Q: What does r2SCAN+rVV10 give for a-Zn$_{22.7}$Ga$_{21.8}$O$_{55.5}$ (remark: a learned potential made the glass)?
A: The harmonic heat capacity at 500 K is 0.575 kJ/(kg K) and the harmonic heat capacity at 600 K is 0.593 kJ/(kg K).

Q: What does r2SCAN+rVV10 give for a-Si$_{20.5}$B$_{11.6}$Ti$_{3.2}$O$_{64.7}$ (remark: a learned potential made the glass)?
A: The harmonic heat capacity at 500 K is 1.01 kJ/(kg K) and the harmonic heat capacity at 600 K is 1.08 kJ/(kg K).

Task: estimate the HSE result for a-SiAsTeSe (atomic ratio Si:As:Te:Se = 12:22:52.8:13.2) (remark: a learned potential made the glass).
Answer: calculated energy gap excluding band tails 1.621 eV

Q: What does r2SCAN with HSE06's shift give for a-Sn$_{24.7}$Hf$_{8.7}$O$_{66.7}$ (remark: a learned potential made the glass)?
A: The calculated Tauc bandgap E$_{g}$ is 2.974 eV and the real part of the refractive index at 633 nm is 2.068.

Task: estimate the r2SCAN+rVV10 result for a-Si$_{20.4}$B$_{9.1}$Ge$_{3.6}$Li$_{3.3}$O$_{63.5}$ (remark: a learned potential made the glass).
Answer: ⟨Z*⟩ of B 2.21 e, ⟨Z*⟩ of Ge 3.21 e, ⟨Z*⟩ of Li 1.05 e, ⟨Z*⟩ of O -1.60 e and ⟨Z*⟩ of Si 3.22 e

Task: estimate the r2SCAN+rVV10 result for a-GeAsTeSe (atomic ratio Ge:As:Te:Se = 44:8:17:31) (remark: a learned potential made the glass).
Answer: harmonic heat capacity at 100 K 0.212 kJ/(kg K), harmonic heat capacity at 150 K 0.251 kJ/(kg K), harmonic heat capacity at 200 K 0.268 kJ/(kg K), harmonic heat capacity at 250 K 0.278 kJ/(kg K), harmonic heat capacity at 300 K 0.283 kJ/(kg K) and harmonic heat capacity at 400 K 0.289 kJ/(kg K)

Task: estimate the HSE result for an interstitial carbon atom in a-Al$_{2}$HfO$_{5}$ (mean over sites) (remark: this method missed its lab check; a learned potential made the glass; only 3 of 6 sites gave a value).
Answer: vertical charge transition level above the VBM, charge +2 to +3 -0.28 eV and vertical defect level below E$_{c}$, charge state +2 to +3 6.10 eV

Task: estimate the r2SCAN+rVV10 result for a-Ta$_{18.6}$Y$_{10.9}$Zr$_{2.6}$O$_{67.9}$ (remark: a learned potential made the glass; this method failed its lab check; its conductivities tend to be low).
Answer: thermal conductivity (Allen-Feldman, 100 K) 0.391 W/mK, thermal conductivity (Allen-Feldman, 150 K) 0.534 W/mK, thermal conductivity (Allen-Feldman, 200 K) 0.638 W/mK, thermal conductivity (Allen-Feldman, 250 K) 0.714 W/mK, thermal conductivity (Allen-Feldman, 400 K) 0.838 W/mK and thermal conductivity (Allen-Feldman, 500 K) 0.878 W/mK